Computed values

* Np2NSb (space group R-3m), (11-20) surface plane, 6.7-Å-thick slab: MACE-MPA-0 (machine-learned potential) E_surf 0.97 J m-2
* Zr4InSiC2 (space group P-6m2), (11-20) surface, 8.3 Å film: r2SCAN+D3(BJ) E_surf 2.26 J m-2
* Ti3Ge (space group Cmcm), (001) surface, 9.1 Å film: r2SCAN E_surf 2.02 J m-2
* HfCrSi (space group Pnma), (001) surface plane, 11.7-Å-thick slab: SevenNet-l3i5 (machine-learned potential) E_surf 2.11 J m-2
* CdHg2Se3 (space group Cc), (010) surface plane, 19.5-Å-thick slab: HISS (remark: doubtful: it includes the strain energy of another functional's geometry) E_surf 0.28 J m-2
* GaBP2 (space group P3m1), (11-20) surface plane, 8.7-Å-thick slab: LDA (remark: doubtful: it includes the strain energy of another functional's geometry) E_surf 0.56 J m-2
* BaAg2SnS2Se2 (space group C2), (100) surface plane, 8.2-Å-thick slab: PBEsol E_surf 0.27 J m-2
* SrCa2Te3 (space group Immm), (001) surface plane, 6.8-Å-thick slab: r2SCAN+D3(BJ) E_surf 0.89 J m-2
* ordered Hg0.5Zn0.5S (space group Cm), (010) surface plane, 5.9-Å-thick slab: r2SCAN E_surf 0.40 J m-2
* IrSn4 (space group P4/nbm), (100) surface plane, 12.7-Å-thick slab: PET-OMAD-S (machine-learned potential) E_surf 1.04 J m-2
* CoPt2Ni3 (space group P-3m1), (10-10) surface, 9.1 Å film: HSE06 (remark: doubtful: it includes the strain energy of another functional's geometry) E_surf 1.73 J m-2
* In2GaAs2Sb (space group P-3m1), (10-10) surface, 3.4 Å film: PET-OMat-S (machine-learned potential) E_surf 0.51 J m-2
* marcasite FeS2 (space group Pnnm), (100) surface, 6.6 Å film: r2SCAN E_surf 2.05 J m-2
* Fe2P2O7 (space group C2/m), (010) surface plane, 11.9-Å-thick slab: PBEsol (remark: doubtful: the cells may differ in a second way, such as a distortion that only some of them made, so their differences needn't come from the stated change) E_surf 0.37 J m-2
* RbAlS2 (space group Ama2), (110) surface plane, 7.8-Å-thick slab: SevenNet-0+D3(BJ) (machine-learned potential) E_surf 0.63 J m-2
* CdZn2O3 (space group Cc), (010) surface, 5.0 Å film: PBEsol E_surf 0.98 J m-2